Simulation summary

DFT (PBEsol) run on TiNbNO3 [P2_1, monoclinic] finished: Ti-site bond length averaged over the 7 nearest neighbours = 2.050 Å
DFT (PBE) run on TiNbO4 [P21] finished: Ti-site bond length averaged over the 7 nearest neighbours = 2.076 Å
DFT (PBEsol) run on baddeleyite TiO2 finished: Ti-site bond length averaged over the 7 nearest neighbours = 2.017 Å